## Ir in Fm-3m, cleavage through a sheet of Li on Ir sites in the (111) plane, 3.91 Li per nm² or 1 per 4 primitive cells of the plane, neutral cell, cut between atomic planes 2.22 Å apart
RPBE on rescaled r2SCAN geometries results
remark: not checked against measurements
rigid ΔW_sep per Li atom (doped minus pure crystal): 0.13 eV
ideal cleavage strength (rigid separation, estimated at the opening where the r2SCAN stress peaks): 35.4 GPa
relative shift of the maximum traction from the pure-crystal value, estimated at the opening of maximum traction in r2SCAN: -5.1 %